First-principles data

## trigonal HfMo<sub>2</sub>O<sub>8</sub> (P-31c, No. 163)
r²SCAN+rVV10 results
electron mass (in the ab plane): 0.79 m_e
electron mass (along c): 7.2 m_e

## Zr4CoC2 (Cmcm)
r²SCAN results
mean Bader charge (Zr): 1.56 e
mean Bader charge (Co): -1.98 e
mean Bader charge (C): -2.13 e